Computed values

* diamond cubic elemental silicon (Fd3̄m), B_Si-Feᵢ pair, charge +1, spin 2, about Cs symmetry, nucleus: Si with 4 Si at 2.36 to 2.40 Å and 1 Fe at 2.87 Å, 2.87 Å from the atom with the most spin, mean of 2 alike: r2SCAN on HSE06 geometries site spin magnetisation (Voronoi-cell integration) -0.001 electrons